DFT results

Q: What does DFT-HSE06 give for C_Si-Hᵢ in β-silicon nitride (P6₃/m) (N↑ − N↓ equivalent to 1 μB at q = 0 and 0 μB at q = -1, higher-lying local minimum at q = -1) (remark: one charge is never the lowest (negative U); it has rearranged away from the named sites)?
A: The transition level above valence band (0/-1) is 4.10 eV and the transition level below conduction band (0/-1) is 1.66 eV.

Task: estimate the DFT-r2SCAN result for Te_Si-V_Si in diamond cubic silicon (Fd3̄m) (net magnetization 1 μB (q = -1), 0 μB (q = -2)) (remark: it has rearranged away from the named sites; this method missed its lab check).
Answer: transition level above valence band (-1/-2) 0.76 eV and transition level below conduction band (-1/-2) 0.02 eV

Q: What does r²SCAN+rVV10 give for substrate-free 1L h-BN with one adsorbed Bi atom (remark: such values missed their lab check)?
A: The transition level above valence band (+1/0) is 0.12 eV, the transition level relative to the vacuum level (+1/0) is -5.92 eV, the transition level above valence band (0/-1) is 4.43 eV and the transition level relative to the vacuum level (0/-1) is -1.62 eV.

Task: estimate the DFT-r2SCAN result for the point defect Cu_Ga in monoclinic gallium oxide (Ga site surrounded by 6 O atoms averaging 2.00 Å away, m_tot(q = 0) = 2 μB, m_tot(q = -1) = 1 μB) (remark: this method missed its lab check).
Answer: transition level above valence band (0/-1) 1.80 eV and transition level below conduction band (0/-1) 1.22 eV

Q: What does r²SCAN+rVV10+SOC give for an adatom of O on free-standing monolayer ZrNCl (β) (remark: one charge is never the lowest in HSE06 (negative U); such values missed their lab check)?
A: The transition level above valence band (-1/-2) is 2.32 eV, the transition level below conduction band (-1/-2) is -0.13 eV and the transition level relative to the vacuum level (-1/-2) is -4.62 eV.

Task: estimate the G0W0 from r²SCAN + r²SCAN relaxation energies result for Cu on Li's site in ferroelectric LiNbO3 (R3c) (remark: less sure for a partly filled d or f shell; the host's gap is unsure; a doubtful quasiparticle; not converged with the cell's size; not checked against measurements).
Answer: transition level above valence band (+1/0) 3.79 eV

Task: estimate the DFT-HSE06 result for Al on Ga's site next to F on N's site in wurtzite GaN (P63mc) (in its lowest form at each charge) (remark: its two charges lie on unlike sites or axes; not checked against measurements).
Answer: transition level above valence band (+2/0) 2.58 eV, pressure coefficient of the transition level's height above the valence band (+2/0) -5 meV/GPa and pressure coefficient of the transition level's depth below the conduction band (+2/0) 43 meV/GPa

Task: estimate the DFT-r2SCAN result for O_P-P_In in zinc-blende indium phosphide (F4̄3m) (charge-state-specific ground-state geometry) (remark: one charge would lose its carrier to a band).
Answer: transition level above valence band (+3/+1) -0.16 eV, pressure coefficient of the transition level's height above the valence band (+3/+1) -91 meV/GPa and pressure coefficient of the transition level's depth below the conduction band (+3/+1) 176 meV/GPa